{"formula": "film of A15 W(100) on hexagonal C(0001), coincidence cell 2", "xc": "r2SCAN+rVV10", "work of separation (WoS) [J/m2]": 0.958, "shortest distance across the interface [angstrom]": 2.29, "interfacial contact potential [eV]": 0.750}
{"formula": "film of Td-TaIrTe4(001) on body-centered cubic Li(110)", "xc": "r2SCAN+rVV10", "work of separation (WoS) [J/m2]": 1.05, "shortest distance across the interface [angstrom]": 2.58, "interfacial contact potential [eV]": 1.22}
{"formula": "film of hexagonal WS2(0001) on cubic NaBr(100)", "xc": "r2SCAN+rVV10", "work of separation (WoS) [J/m2]": 0.227, "shortest distance across the interface [angstrom]": 3.41, "interface dipole potential step ΔV [eV]": -0.0608}
{"formula": "film of rhombohedral KErTe2(10-14) on cubic GaAs(110)", "xc": "r2SCAN+rVV10", "work of separation (WoS) [J/m2]": 0.341, "shortest distance across the interface [angstrom]": 2.65, "interface dipole potential step ΔV [eV]": -0.779}